Computed values

| crystal | system | functional | remark | result |
|---|---|---|---|---|
| oxygen vacancy near the interface of germanium (001) with HfO₂ | 4.4 Å into the amorphous HfO2 from interface 2, the lower (001) face of Ge against HfO2, at a site bonded to 3 Hf, Fermi level at the VBM of Ge, against O2 molecules | HSE | one site in one model; a lower structure may be missing; not checked against measurements | formation energy for a defect charge of +2 2.61 eV |
| H/Ir(211) (EtCp precoverage 1.6 nm⁻²) | surface cell area 1.82 nm² | r²SCAN+rVV10//rev-vdW-DF2 | the same calculation in rev-vdW-DF2 missed its lab check on clean surfaces | ΔE_form, H₂(g) reference -0.92 eV |
| Ga vacancy near the interface of an Al₂SiO₅ layer on a GaN(0001) substrate | 0.8 Å into the GaN from interface 1, the Ga face, (0001), of GaN against Al2SiO5, at a site bonded to 3 N + 1 O, Fermi level at the VBM of GaN, against α-Ga | HISS | one site in one model; a hybrid's energy for a metal is a doubtful reference; not checked against measurements | formation energy for a defect charge of +1 6.16 eV; formation energy for a defect charge of -1 9.31 eV; formation energy for a defect charge of -2 11.69 eV; formation energy for a defect charge of -3 14.80 eV |
| V_O defect in amorphous In-Nb oxide, In/Nb = 5/1 | mean over sites, Fermi level at the conduction band minimum, against ½O₂ | DD-PBE0 | a learned potential made the glass; not checked against measurements; single trapped electrons weren't searched, and may be lower in hybrids; some of its traps are shallow in r2SCAN, and may ionise in a larger cell; at some sites another trap is over 1 eV lower | energy of formation for charge state 0 3.56 eV |
| CH2 adsorbed on Al/Sc-terminated Al3Sc(111) precovered with 8.6 CH3 per nm² | 1.16 nm² cell | RPBE//rev-vdW-DF2 | the same calculation in rev-vdW-DF2 missed its lab check on clean surfaces | formation energy relative to CH₄(g) and H₂(g) 1.82 eV; shift in adsorption energy vs. the clean surface (positive if weaker) 0.96 eV |
| CH₃NCHCCH₂ adsorbed on Al/Cu-terminated θ-CuAl₂(101) | - | RPBE//rev-vdW-DF2 | the same calculation in rev-vdW-DF2 missed its lab check | energy of formation from CH₄(g), NH₃(g) and H₂(g) 5.43 eV |
| atomic H adsorbed on Ru(10-15) precovered with 3.0 tmm per nm² | 1.35 nm² cell, tmm: trimethylenemethane | RPBE//rev-vdW-DF2 | the same calculation in rev-vdW-DF2 missed its lab check on clean surfaces; the search may have missed a lower arrangement of the layer | ΔE_form, H₂(g) reference -0.30 eV; shift in adsorption energy vs. the clean surface (positive if weaker) 0.23 eV |
| interstitial H near the interface of amorphous HfO2 on amorphous Al2O3 | 1.1 Å into the amorphous Al2O3 from interface 1, bonded to 1 O at charge +1, bonded to 1 Al + 1 Hf at charge -1, Fermi level at the VBM of amorphous HfO2, against H2 molecules | HSE | one site in one model; not checked against measurements | formation energy for a defect charge of 0 2.36 eV; formation energy for a defect charge of -1 4.39 eV |
| an O vacancy near the interface of orthorhombic HfO2(100) on amorphous SiO2 | 3.0 Å into the orthorhombic HfO2 from interface 1, at a site bonded to 4 Hf, Fermi level at the VBM of orthorhombic HfO2, against O2 molecules | HISS | one site in one model; not checked against measurements | formation energy for a defect charge of +2 -2.83 eV; formation energy for a defect charge of +1 1.92 eV; formation energy for a defect charge of 0 6.79 eV; formation energy for a defect charge of -1 13.03 eV; formation energy for a defect charge of -2 19.15 eV |
| interstitial O in amorphous InGaZnO4 of low density (5.53 g/cm³) | at a site where it rests at charge 0 as a peroxide ion, with O bonded to Zn at 1.96 Å, In at 2.13 Å, and O bonded to In at 2.18 Å, In at 2.24 Å, In at 2.33 Å, Fermi level at the conduction band minimum, against ½O2 | HSE | a learned potential made the glass; not checked against measurements, and a related check on crystals missed; one site in one model; includes a lasting rearrangement of the glass | energy of formation for charge state -2 -1.29 eV |
| Zr(C₂H₅)Cl₃ on Al-terminated ZrAl₃(110) with the ZrAl₃-type (D0₂₃) structure | - | optB88-vdW//rev-vdW-DF2 | the same calculation in rev-vdW-DF2 missed its lab check | formation energy referenced to solid Zr and gas-phase CH₄, HCl and H₂ -5.37 eV |
| Ni(CO)3 adsorbed on Ni(111) | - | optB88-vdW//rev-vdW-DF2 | the same calculation in rev-vdW-DF2 missed its lab check; some starts fell apart, so it may be short-lived | formation energy referenced to solid Ni and gas-phase CH₄, H₂O and H₂ 3.37 eV |
| Ti(CH₃)Cl(ads) on Ti₅Si₃(0001) with Si/Ti termination | - | optB88-vdW//rev-vdW-DF2 | the same calculation in rev-vdW-DF2 missed its lab check; the program warned about an electronic state | formation energy referenced to solid Ti and gas-phase CH₄, HCl and H₂ -2.62 eV |
| Si-site vacancy close to the SiO₂/Si₀.₅Ge₀.₅(001) interface with relaxed Si₀.₅Ge₀.₅ | d = 3.3 Å from interface 2 into Si₀.₅Ge₀.₅, Ge_2Si_2 coordination, Fermi level at the Si₀.₅Ge₀.₅ valence-band maximum, Si reference | r²SCAN | one site in one model; a nearby site is lower; a lower state of another sort isn't counted; not checked against measurements | formation energy for a defect charge of -1 3.38 eV; formation energy for a defect charge of -2 3.97 eV |
| H* on Si-terminated TaSi₂(101̄2) with N(CH₃)₂* preadsorbed at a coverage of 3.9 nm⁻² | surface cell area 1.53 nm² | rev-vdW-DF2 | this method missed its lab check on clean surfaces; the surface itself rearranges | ΔE_form, H₂(g) reference -0.40 eV; shift in adsorption energy vs. the clean surface (positive if weaker) -0.04 eV |
| single O vacancy near where Al₂O₃ meets the As-terminated (001) face of GaAs | 4.0 Å into the amorphous Al2O3 from interface 1, the upper As-terminated (001) face of GaAs against Al2O3, at a site bonded to 3 Al, Fermi level at the VBM of GaAs, against O2 molecules | HISS | one site in one model; not converged with the cell's size; not checked against measurements | formation energy for a defect charge of +1 5.52 eV; formation energy for a defect charge of 0 5.21 eV |
| CH₂CH₂NH₂(ads) on CoSi₂(110) with Co/Si termination | - | RPBE//rev-vdW-DF2 | the same calculation in rev-vdW-DF2 missed its lab check | energy of formation from CH₄(g), NH₃(g) and H₂(g) 1.68 eV |
| interstitial O near the interface of amorphous SiO2 on amorphous InGaZnO4 | 4.7 Å into the amorphous InGaZnO4 from interface 1, bonded to 1 In + 1 O + 1 Zn at charge +2, bonded to 1 Ga + 1 In + 1 Zn at charge -2, Fermi level at the VBM of amorphous InGaZnO4, against O2 molecules | HSE | one site in one model; not converged with the cell's size; not checked against measurements | formation energy for a defect charge of +2 -1.27 eV; formation energy for a defect charge of -1 3.63 eV; formation energy for a defect charge of -2 4.95 eV |
| CCCC(CF)O on η2-CuAl(001) with mixed Al/Cu termination (cell axes ordered b < c < a) | - | optB88-vdW//rev-vdW-DF2 | the same calculation in rev-vdW-DF2 missed its lab check; the surface itself rearranges | formation energy w.r.t. CH₄(g) + H₂O(g) + HF(g) + H₂(g) 8.52 eV |
| AlCl2 adsorbed on Al/Ir-terminated IrAl(110) precovered with 11.7 F per nm² | 1.02 nm² cell | rev-vdW-DF2 | this method missed its lab check on clean surfaces; the surface itself rearranges; an adsorbed state may be short-lived; the layer has a lower arrangement that the search missed; may include a further rebuilding of the surface | formation energy, ΔE_form, using solid Al, HCl gas and H₂ gas as references -4.92 eV |
| SiF₂N(CH₃)₂ adsorbed on Si-terminated ZrSi₂(021) (c < a < b) | - | rev-vdW-DF2 | this method missed its lab check | formation energy relative to CH₄(g), NH₃(g), SiH₄(g), HF(g) and H₂(g) -2.28 eV |
| Hf(NH2)F adsorbed on Hf/N-terminated HfN(100) | - | RPBE//rev-vdW-DF2 | the same calculation in rev-vdW-DF2 missed its lab check | formation energy referenced to solid Hf and gas-phase HF, NH₃ and H₂ -2.41 eV |
| Al(C2H5)2Cp adsorbed on Al-terminated Ni2Al3(10-11) | - | r²SCAN+rVV10//rev-vdW-DF2 | the same calculation in rev-vdW-DF2 missed its lab check; an adsorbate's ring lies on the surface, and has nearly left its metal; some starts fell apart, so it may be short-lived | formation energy (against Al(C2H5)2Cp(g)) -2.14 eV; formation energy, ΔE_form, using solid Al, CH₄ gas and H₂ gas as references 7.53 eV |
| Cu on Ga's site near the interface of amorphous Al2O3 on amorphous InGaZnO4 | 0.5 Å into the amorphous InGaZnO4 from interface 2, at a site bonded to 5 O, Fermi level at the VBM of amorphous InGaZnO4, against fcc Cu and α-Ga | HISS | one site in one model; a hybrid's energy for a metal is a doubtful reference; not checked against measurements | formation energy for a defect charge of 0 4.12 eV; formation energy for a defect charge of -1 5.68 eV; formation energy for a defect charge of -2 9.35 eV |